compound & symmetry & method & result & experiment \\
\hline
BiFeO3 & Cm & r2SCAN & ΔEf -1.5 eV per atom & - \\
CoScH6 & R-3m, rhombohedral & r2SCAN & calculated Eg^dir 1.29 eV & - \\
orthorhombic perovskite ScYO3 & - & derived from the RPA on formation and cohesion (on PBEsol's orbitals) & formation energy per oxygen atom in the random phase approximation -6.39 eV & - \\
LiMn2O6As & P-1, triclinic & r2SCAN+U & average volume per atom 11 Å3/atom & - \\
CuAl2-type CrSb2 & I4/mcm, tetragonal & PBE & crystal density 7.98 g cm⁻³; formation energy with respect to competing phases 155 meV per atom; E_coh per atom 3.01 eV per atom; D(EF) 0.46 per eV per atom & CrSb2 (loellingite, Pnnm): density 7.24 g/cm³ \\
Sn3Sr & Pm-3m, cubic & r2SCAN+rVV10 & average volume per atom 28 Å3/atom & - \\
NbAlSr2O6 & Fm-3m, cubic & HSE06 & ΔEf -3.1 eV per atom & - \\
Au3I2Cl & Cmme, orthorhombic & rev-vdW-DF2 & calculated band-gap energy 1.4 eV & - \\
La3S3Cl & R3c, rhombohedral & r2SCAN & average volume per atom 25 Å3/atom & - \\
Cs2AgCoCl6 & Fm-3m & r2SCAN & ΔEf -1.4 eV per atom & - \\
Mo2Sc3Rb5S10 & C2/m, monoclinic & r2SCAN+rVV10 & largest atomic magnetic moment 1.61 μ_B & - \\
FeCs3F5 & C2/c, monoclinic & r2SCAN+U & average volume per atom 23 Å3/atom & - \\